Calculated properties

At the DFT (LDA) level, stishovite (silicon(IV) oxide) shows a formation energy per atom of -3.16 eV/atom. In experiments on it, the formation enthalpy is -874.4 kJ/mol (stishovite, 298 K).

According to MACE-MPA-0 (machine-learned potential), monoclinic TiSnS2Se2 in Pm (remark: doubtful: it includes the strain energy of another functional's geometry) has a formation energy per atom of -0.73 eV/atom.

According to DFT-PBEsol, monoclinic Co2Ag2SiGe3 in Pm has a formation energy per atom of -0.10 eV/atom.

At the DFT-r2SCAN level, In3PSbAs in Pmm2 shows a formation energy per atom of -0.31 eV/atom.

According to LAK, orthorhombic AlB2N3 in Imm2 (remark: doubtful: it includes the strain energy of another functional's geometry) has a formation energy per atom of -1.14 eV/atom.

According to PET-OMat-S (machine-learned potential), orthorhombic Mg3Cd2Be3S8 in Cmm2 has a formation energy per atom of -1.02 eV/atom.

At the revPBE level, Zr12MnNiTe4 in P-62m (remark: doubtful: it includes the strain energy of another functional's geometry) shows a formation energy per atom of -0.51 eV/atom.

According to DFT-PBE, monoclinic In2AlPAs2 in Cm has a formation energy per atom of -0.34 eV/atom.

At the DFT-PBE level, trigonal AgAl in P-3m1 shows a formation energy per atom of -0.02 eV/atom.

At the DFT-PBE level, TaS in P-6m2 shows a formation energy per atom of -0.70 eV/atom.

At the PET-OMat-S (machine-learned potential) level, monoclinic InGa2Al3P6 in Cm shows a formation energy per atom of -0.49 eV/atom.

At the PET-MAD-S 1.6 (machine-learned potential) level, Sn2Ge2SSe3 in Pm (remark: doubtful: it includes the strain energy of another functional's geometry) shows a formation energy per atom of -0.31 eV/atom.

According to DFT-PBE, tetragonal BaBiO2Br in I4mm (remark: doubtful: it includes the strain energy of another functional's geometry) has a formation energy per atom of -1.86 eV/atom.

According to DFT-PBEsol, rhombohedral Al5As4Sb in R3m has a formation energy per atom of -0.34 eV/atom.

At the rev-vdW-DF2 level, HfTa2Ge4Si2 in P2 shows a formation energy per atom of -0.32 eV/atom.

At the DFT-PBE level, rhombohedral TiBiSc2O6 in R3 (remark: doubtful: it includes the strain energy of another functional's geometry) shows a formation energy per atom of -2.68 eV/atom.

At the DFT-PBE level, a free-standing 2D crystal of monoclinic Bi4Sb2STe8 in C2/m (1-layer) (remark: doubtful: it includes the strain energy of another functional's geometry) shows a formation energy per atom of -0.21 eV/atom.

According to DFT-r2SCAN, trigonal GeSiCSn in P3m1 has a formation energy per atom of 0.38 eV/atom.

At the DFT-PBE level, monoclinic AlIn2Ga3P6 in Cm (remark: doubtful: it includes the strain energy of another functional's geometry) shows a formation energy per atom of -0.37 eV/atom.

At the DFT (LDA) level, hexagonal Mn3Pd3Si2Ge in P-6 shows a formation energy per atom of -0.30 eV/atom.

According to DFT-r2SCAN, ZrPbSi3Ge5 in Imm2 has a formation energy per atom of 0.21 eV/atom.

According to SevenNet-l3i5 (machine-learned potential), monoclinic V2Pt5NiSi8 in Pm has a formation energy per atom of -0.61 eV/atom.

At the DFT-PBE level, tetragonal CuSnO2 in P4/nmm (remark: doubtful: it includes the strain energy of another functional's geometry) shows a formation energy per atom of -0.78 eV/atom.

At the SevenNet-0 (machine-learned potential) level, PdF4 in I41md shows a formation energy per atom of -1.11 eV/atom.

According to DFT-r2SCAN, a free-standing 2D crystal of rhombohedral SnSb2Te4 in R-3m (1-layer) (remark: doubtful: it includes the strain energy of another functional's geometry) has a formation energy per atom of -0.16 eV/atom.

At the DFT-PBE level, rhombohedral In4SiGe3O14 in R-3m shows a formation energy per atom of -1.70 eV/atom.

At the DFT-r2SCAN level, monoclinic Mg2Zn4S3Te3 in Cm shows a formation energy per atom of -0.89 eV/atom.

According to SevenNet-l3i5 (machine-learned potential), GaI3O9 in P63 has a formation energy per atom of -0.63 eV/atom.

At the RPBE level, tetragonal BaSrRuSnO6 in I-4 (remark: doubtful: it includes the strain energy of another functional's geometry) shows a formation energy per atom of -1.74 eV/atom.

At the PET-MAD-S 1.6 (machine-learned potential) level, Cs2PbSnBr2Cl4 in I4/mmm shows a formation energy per atom of -1.66 eV/atom.

According to DFT-PBEsol, rhombohedral InAl2GaO6 in R3 has a formation energy per atom of -2.39 eV/atom.

At the SevenNet-l3i5 (machine-learned potential) level, orthorhombic HfZr2N3 in Immm shows a formation energy per atom of -1.75 eV/atom.